## amorphous In-Ga-O with In:Ga = 1:1, O atom (bonded to 2 In and 1 Ga; to 3 In and 1 Ga without the defect; 2.29 Å from the defect) at an O vacancy (charge 0; the missing O was bonded to 1 In and 2 Ga; nearest metals Ga at 1.7 Å, Ga at 1.7 Å, In at 2.5 Å, In at 2.9 Å and Ga at 3.2 Å)
HSE06 on r2SCAN geometries results
remark: such values missed their lab check; a learned potential made the glass
quadrupole coupling C_Q of ¹⁷O: 5.13 MHz

## amorphous In-Ga-Zn oxide (In:Ga:Zn = 1:4:1), O atom (bonded to 1 In and 2 Ga at 1.96 to 2.22 Å), defect-free, quenched sample 1
HSE06 on r2SCAN geometries results
remark: such values missed their lab check; a learned potential made the glass
quadrupole coupling C_Q of ¹⁷O: 4.36 MHz

## a-InGaZnO (In:Ga:Zn = 3:1:2), O atom (bonded to 1 In, 1 Ga and 2 Zn; 3.45 Å from the defect) at interstitial H (charge +1; as a hydroxyl; nearest metals Zn at 2.5 Å, In at 2.7 Å, Ga at 2.8 Å, Ga at 3.0 Å and In at 3.1 Å)
LAK on r2SCAN geometries results
remark: such values missed their lab check; a learned potential made the glass; the structure isn't a minimum in HSE06
quadrupole coupling C_Q of ¹⁷O: -3.37 MHz

## am-InGaZnO$_{4}$, O atom (bonded to 2 In and 2 Ga; 3.43 Å from the defect) at interstitial H (charge -1; as a hydroxyl; nearest metals Ga at 2.2 Å, Zn at 2.3 Å, Ga at 2.7 Å, Ga at 2.7 Å and In at 3.0 Å)
r²SCAN results
remark: such values missed their lab check; a learned potential made the glass; metals trap two of the electrons, and in HSE06 such forms are almost never as stable as charge +1; the sign means little, as η is near 1
quadrupole coupling C_Q of ¹⁷O: 2.78 MHz
field-gradient asymmetry η: 0.99

## a-InGaZnO (In:Ga:Zn = 5:1:6), O atom (bonded to 1 In and 3 Zn at 1.98 to 2.15 Å), defect-free, quenched sample 2
r²SCAN results
remark: such values missed their lab check; a learned potential made the glass
quadrupole coupling C_Q of ¹⁷O: 1.04 MHz
field-gradient asymmetry η: 0.61

## amorphous In-Ga-Zn oxide (In:Ga:Zn = 2:1:1), O atom (bonded to 1 In, 1 Ga and 1 Zn at 1.87 to 2.10 Å), defect-free, quenched sample 4
r²SCAN results
remark: such values missed their lab check; a learned potential made the glass
quadrupole coupling C_Q of ¹⁷O: 3.64 MHz
field-gradient asymmetry η: 0.21

## a-InGaZnO (In:Ga:Zn = 5:1:3), O atom (bonded to 2 In and 2 Zn at 1.89 to 2.29 Å), defect-free, quenched sample 4
r²SCAN results
remark: such values missed their lab check; a learned potential made the glass
quadrupole coupling C_Q of ¹⁷O: 1.85 MHz
field-gradient asymmetry η: 0.39

## a-InGaZnO (In:Ga:Zn = 1:1:2), O atom (bonded to 2 In and 1 Zn at 1.92 to 2.08 Å), defect-free, quenched sample 3
HSE06 on r2SCAN geometries results
remark: such values missed their lab check; a learned potential made the glass
quadrupole coupling C_Q of ¹⁷O: 4.90 MHz

## amorphous In-Ga-O with In:Ga = 1:5, O atom (bonded to 4 Ga; 3.84 Å from the defect) at interstitial H (charge +1; as a hydroxyl; nearest metals Ga at 2.4 Å, Ga at 2.5 Å, In at 2.7 Å, Ga at 2.8 Å and Ga at 3.0 Å)
r²SCAN results
remark: such values missed their lab check; a learned potential made the glass
quadrupole coupling C_Q of ¹⁷O: 3.11 MHz
field-gradient asymmetry η: 0.83

## amorphous Ga-Zn-O with Ga:Zn = 5:1, O atom (bonded to 3 Ga at 1.85 to 1.99 Å), defect-free, quenched sample 2
r²SCAN results
remark: such values missed their lab check; a learned potential made the glass
quadrupole coupling C_Q of ¹⁷O: 5.19 MHz
field-gradient asymmetry η: 0.72

## a-InGaZnO (In:Ga:Zn = 2:3:1), O atom (bonded to 1 In and 2 Ga at 1.82 to 2.20 Å), defect-free, quenched sample 1
LAK on r2SCAN geometries results
remark: such values missed their lab check; a learned potential made the glass
quadrupole coupling C_Q of ¹⁷O: 4.24 MHz

## a-InGaZnO (In:Ga:Zn = 2:1:2), O atom (bonded to 2 In and 1 Ga; 1.52 Å from the defect) at interstitial H (charge +1; as a hydroxyl; nearest metals Ga at 2.3 Å, Ga at 2.3 Å, Zn at 2.7 Å, In at 2.8 Å and Zn at 3.0 Å)
LAK on r2SCAN geometries results
remark: such values missed their lab check; a learned potential made the glass
quadrupole coupling C_Q of ¹⁷O: 3.51 MHz